Formula; Symmetry; System; Method; Remark; Substitution energy E_sub [eV]
AlBAs2; R3m; C substituting for As (next to 1 B), 1 in 14; optB86b-vdW; doubtful: it includes the strain energy of another functional's geometry; -0.14
GaAlSb2; P-4m2; Pb substituting for Ga, 1 in 8; BLYP; doubtful: it includes the strain energy of another functional's geometry; 0.96
Al3 Ni1 Pt1; P3m1; substitutional Ga on the Ni site (Ga_Ni), 1 in 6; SevenNet-0 (machine-learned potential); -; 1.39
N1 Ni2 Zr4; Fd-3m; substitutional Sn on the Zr site (Sn_Zr) (6-fold site), 1 in 16; DFT (r2SCAN); -; -0.23
Al6 As3 P1 Sb2; P1; substitutional S on the As site (S_As) (site 3 of 3), 1 in 6; SevenNet-0+D3(BJ) (machine-learned potential); -; -0.75
Ag1 Mn1 O4 P1; P-1; substitutional Sn on the P site (Sn_P) (site 1 of 2), 1 in 4; DFT (r2SCAN); doubtful; 4.19
alpha-LiAlO2; R-3m; substitutional Si on the Al site (Si_Al), under -0.75% of biaxial strain in the (0001) plane ({111} on the underlying cubic axes), 1 in 7; PET-OMat-S+D3(BJ) (machine-learned potential); -; 3.98
Pt1 S2 Se2 Sn1; Pm; substitutional Br on the Se site (Br_Se) (next to 1 Pt and 2 Sn), 1 in 8; PET-OMat-S+D3(BJ) (machine-learned potential); -; -0.34
Sn4As3; R-3m; Si substituting for As (site 1 of 2), 1 in 12; DFT (PBEsol); -; 0.70
CdSn2O3; C2/m; Cl substituting for O (next to 1 Cd and 3 Sn), 1 in 18; PBE+D3; doubtful: it includes the strain energy of another functional's geometry; 1.97
Co1 Te4 V1; P-6m2; substitutional W on the vanadium site (W_V), 1 in 4; PET-OMat-S (machine-learned potential); doubtful: it includes the strain energy of another functional's geometry; 0.90
2H-ZnS; -; substitutional P on the S site (P_S), 1 in 18; DFT (PBE); -; 2.39